DFT results

| Compound | Symmetry | Case | Functional | Result |
|---|---|---|---|---|
| TaNb2CN2 | C2/m | at 12 GPa | GGA-PBE | longest C–neighbour distance in the first coordination sphere 2.182 angstrom; (V − V_0)/V_0 -3.543 % |
| AuCoC2Se2 | Pc | biaxially strained by -1% in the (001) plane | GGA-PBE | longest C–neighbour distance in the first coordination sphere 2.213 angstrom; out-of-plane strain normal to (001) 0.428 % |
| TaNbC | P2/m | +1% biaxial strain in the (001) plane | GGA-PBEsol | longest C–neighbour distance in the first coordination sphere 2.190 angstrom; out-of-plane strain normal to (001) -0.729 % |
| PbSi3C | C2/m | at 8 GPa | rev-vdW-DF2 | longest C–neighbour distance in the first coordination sphere 1.542 angstrom; (V − V_0)/V_0 -10.23 % |
| Mo6C5 | C2/m | -0.8% biaxial strain in the (001) plane | GGA-PBE | longest C–neighbour distance in the first coordination sphere 2.220 angstrom; out-of-plane strain normal to (001) 0.603 % |
| Co2Fe2BC | Pm | ε_[100] = -1.5%, uniaxial | GGA-PBEsol | longest C–neighbour distance in the first coordination sphere 1.919 angstrom; average transverse strain 0.646 % |
| CSi7 | Pm | ε_[100] = -4.5%, uniaxial | r²SCAN | longest C–neighbour distance in the first coordination sphere 2.084 angstrom; average transverse strain 0.687 % |